With r2SCAN + transition-state theory with r2SCAN vibrations, we obtain for orthorhombic HfSi2 in Cmcm (stoichiometric crystal) (remark: this method missed its lab check on diffusion in compounds; a lower path may exist) an E_a(Si, ∥ c, 300 °C) for net transport, non-tracer of 0.99 eV, a log10 D_Si (cm²/s) at 100 °C, ∥ c, net transport, not tracer of -16.4, a log10 D_Si (cm²/s) at 300 °C, ∥ c, net transport, not tracer of -11.8, a log10 D_Si (cm²/s) at 400 °C, ∥ c, net transport, not tracer of -10.5, a pre-exponential factor of the net-transport (non-tracer) diffusion coefficient of Si along the c axis of 0.0008 cm²/s and an activation volume ΔV* of the net-transport diffusion coefficient of Si along c (not the tracer coefficient) of 0.73 atomic volumes.
With CCSD(T)//ωB97X-D3(BJ), we obtain for Cl⁺ fragment ion production via e⁻ + BCl(NH3) → B(NH3) + Cl⁺ + 2e⁻ in the gas phase (remark: not checked against measurements) a thermochemical onset at 0 K of 17.78 eV.
Calculations on the gas-phase reaction Si3H8 → SiH(SiH3)2 + H with CCSD(T)//PBE0-D3(BJ) yield a bond dissociation enthalpy at 298 K of 361.0 kJ/mol.
With ωB97X-D3(BJ), we obtain for gaseous Mo(OH)3⁺ (triplet, cation of: trihydroxomolybdenum) (remark: a ground state's spin is unsure) a distance from the Mo centre to the nearest ligand O atom of 1.790 Å, a longest Mo–O distance from the central atom to a ligand of 1.826 Å, a smallest angle between two Mo–O bonds at the same Mo atom of 111 ° and a largest O–Mo–O bond angle of 138 °.
Calculations on polar orthorhombic Hf0.5Zr0.5O2 (space group Pca2_1) with 12.5% of the cations replaced by Gd and 12.5% by Ta (stress-free, one quasi-random Hf12Zr12Gd4Ta4O64 cell, uniform polarization reversal with oxygen crossing the cation planes, through Pbcm) with r2SCAN+rVV10 (remark: this method missed its lab check; real films switch at far lower fields) yield an intrinsic coercive field for forward switching, from the steepest slope of the energy path of 14.7 MV/cm and an intrinsic switching field from the maximum slope of the energy path, backward of 15.4 MV/cm.
With r2SCAN+rVV10, we obtain for ZrO2:(Nb,N) in the polar Pca2₁ phase, 12.5% cation-site Nb and 6.25% anion-site N (stress-free, one quasi-random Zr28Nb4O60N4 cell) (remark: not checked against measurements) an average high-frequency dielectric constant ε_∞ of 5.50.
Calculations on the gas-phase dissociative ionization e⁻ + NMe → N⁺ + CH3 + 2 e⁻ with B2GP-PLYP-D3(BJ)//ωB97X-D3(BJ) (remark: not checked against measurements) yield a thermochemical onset at 0 K of 17.57 eV.
Calculations on gaseous OsMe3⁺ (triplet, cation of: trimethylosmium) with ωB97X-D3(BJ) yield a zero-point energy correction of 2.898 eV.
With optB88-vdW//rev-vdW-DF2, we obtain for TiI2(a) → TiI(a) + I(a) on the Al-terminated (110) face of Al3Ti (remark: the same calculation in rev-vdW-DF2 missed its lab check; the program warned about an electronic state) an activation barrier relative to the adsorbed reactant of 0.65 eV.
With optB88-vdW//rev-vdW-DF2, we obtain for the dissociation of adsorbed Al(CH3)2Cl into adsorbed Al(CH3)2 and Cl on Mo(111) (remark: this method puts whole depositions too far uphill) a reaction energy with each species adsorbed separately of -0.06 eV.
Calculations on the reaction Mo(NtBu)2(NMe2)2 → Mo(NtBu)2(NMe2)* + NMe2* (Mo(NtBu)2(NMe2)2 = bis(tert-butylimido)bis(dimethylamido)molybdenum) at a full inhibitor layer of bis(dimethylamino)dimethylsilane (bound by SiMe2(NMe2)2 → SiC4H12N* + C2H6N*; 1.3 per nm²), less one molecule per cell, on bare W(110) (1.48 nm² cell) with r2SCAN+rVV10 (remark: not checked against measurements; the inhibitors move aside, over an unknown barrier) yield a ΔE_rxn (separated reactants → adsorbed products) of -4.11 eV.
Calculations on cyclo[CH(SiI2)CHCHCHCH] adsorbed on Si-terminated ZrSi2(021) (axes c < a < b) with RPBE//rev-vdW-DF2 (remark: the same calculation in rev-vdW-DF2 missed its lab check; some starts fell apart, so it may be short-lived) yield a formation energy relative to HI(g), SiH4(g), CH4(g) and H2(g) of 5.76 eV.
With PBE0-D3(BJ)//ωB97X-D3(BJ), we obtain for the gas-phase dissociative electron attachment e⁻ + HfCl(OMe)2 → HfCl(OMe)⁻ + OCH3 (remark: not checked against measurements) a thermochemical onset at 0 K of 4.25 eV.
Calculations on the reaction CoH(PF3)4* → Co(PF3)4* + H* on Al/Co-terminated CoAl(110) precovered with 1.9 PF3 per nm² (1.6 nm² cell) with harmonic transition-state theory on optB88-vdW//rev-vdW-DF2 (remark: the same calculation in rev-vdW-DF2 missed its lab check on clean surfaces' barriers; the program warned about an electronic state; may be too fast, as any rise to the separated fragments isn't counted) yield a log₁₀ of the forward rate constant k_f (s⁻¹) at 200 °C of 10.0, a log₁₀ of the forward rate constant k_f (s⁻¹) at 300 °C of 10.6, a log₁₀ of the forward rate constant k_f (s⁻¹) at 400 °C of 11.0 and a log10 of the probability of reaction per impinging gas molecule at 300 °C, provided the layer does not block it of -0.1.
With rev-vdW-DF2//r2SCAN+rVV10, we obtain for the reaction N-AlMe(OiPr)* + NH2 → N-Al(OiPr)(CH2)* + NH3 (hydrogen abstraction by a radical; following N-H* + AlMe2(OiPr) → N-AlMe(OiPr)* + CH4; the grafted Al is bonded to one N and one NH2 of the surface) on NH2/H-terminated AlN(10-10) (one NH2 per surface Al, one H per surface N) (0.93 nm² cell) (remark: not checked against measurements; no other adsorption site was searched) an initial-state adsorption energy ΔE_ads (negative if energetically favourable) of -0.25 eV.
Calculations on (0001)-oriented wurtzite Al0.67Sc0.33N between short-circuited aluminum-terminated IrAl(001) electrodes (8 cation planes thick, ordered alloy with zigzag chains of the rarer cation, CsCl-type IrAl strained to fit the film, abrupt single-domain model) with TASK on r2SCAN+rVV10 geometries (remark: the same calculation in r2SCAN+rVV10 missed its lab check; the electrode is strained by up to 5.7%; includes any change in the interface's bonding) yield a switching-induced shift of the electron injection barrier (P away from minus toward the electrode) of -1.39 eV.
Calculations on Cu(CF3C(O)CC(CF3)O)(vtms) adsorbed on Cu(111) (vtms: vinyltrimethylsilane, SiC5H12) with rev-vdW-DF2 (remark: some starts fell apart, so it may be short-lived) yield a longest O–C bond in the adsorbed species of 1.30 Å, an intra-adsorbate Cu–O bond length of 2.08 Å and a longest C–F bond in the adsorbed species of 1.36 Å.
With PBE0-D3(BJ)//ωB97X-D3(BJ), we obtain for the gas-phase dissociation ZnH(SiMe3) → Zn(SiMe3) + H (remark: not checked against measurements) a bond cleavage energy at 0 K of 3.02 eV.
With rev-vdW-DF2, we obtain for an ordered monolayer of the aminosilane C22H49NSi (O-H* + R-SiMe2(NMe2) → O-SiMe2R* + HNMe2, R = octadecyl) on OH-terminated α-Al2O3(0001) with a bridging OH density of 15.3 nm⁻² (remark: this kind of calculation missed its lab check) a surface coverage that minimizes the energy per molecule (out of 2.04, 2.56 and 3.41) of 2.56 molecules/nm².
Calculations on an isolated slab with 6 metal-atom layers built from bulk P21/c HfO2 in the (-111) orientation (bare, doped with 1 Al for Hf and 1 F for O per 44 Å² cell, dopants in the middle layers) with LDA on r2SCAN+rVV10 geometries (remark: not checked against measurements) yield a solution energy (taking up corundum and HF and giving off monoclinic HfO2 and H2O) of 0.433 eV per Al and an absolute difference in vacuum-level step between the doped and undoped films of 0.06 eV.
With r2SCAN-D4//ωB97X-D3(BJ), we obtain for gaseous (SiCl3)2O (name: hexachlorodisiloxane) (remark: not checked against measurements) an E(neutral) − E(anion) at the anion's equilibrium geometry of 3.11 eV.
Calculations on gaseous ScOF⁻ (doublet, anion of: fluorooxoscandium) with ωB97X-D3(BJ) yield a d(Sc–O) of 1.713 Å, a d(Sc–F) of 1.949 Å and a F–Sc–O angle of 119 °.
Calculations on the reaction Si-O + HF → Si-F + H-O of one molecule with one Si-O bond in densified amorphous SiO2 (at one 1.64 Å bond picked for a low product, with the attacked Si bonded to 4 O, and the leaving O to 2 Si at an angle of 123° to the bond) with r2SCAN+rVV10 (remark: this method missed its lab check on reaction energies; the glass is a bond-switching model) yield a Gibbs energy of reaction Δ_rG (25 °C, all partial pressures 1 bar) of -0.71 eV, a Gibbs energy of reaction Δ_rG (400 °C, all partial pressures 1 bar) of -0.15 eV and a Gibbs energy of reaction Δ_rG (900 °C, all partial pressures 1 bar) of 0.57 eV.
Calculations on Mo on Al's site in CuAl2 in I4/mcm (rich limits set by the pure elements or spontaneous vacancies, ignoring other compounds) with RPBE on r2SCAN geometries (remark: not checked against measurements) yield an E_sol(Mo), Cu-rich, μ_Mo = E_bulk(Mo) of 0.62 eV and an E_sol(Mo), Al-rich, μ_Mo = E_bulk(Mo) of 0.85 eV.